Simulation summary

formula  symmetry  theory  first-step mass gain due to Mg uptake [%]
NbOZr3  Pm-3m  DFT-r2SCAN  25.4